{"compound": "ordered Zr0.5Ti0.5As", "space_group": "#186", "system": "molybdenum substituting for titanium, 1 of 8 replaced", "method": "r2SCAN", "lattice parameter a [Å]": 3.750, "c [Å]": 12.37, "⟨dNN⟩ (dopant site, 6-fold coordination) [Å]": 2.617, "change in average atomic volume [%]": -0.208}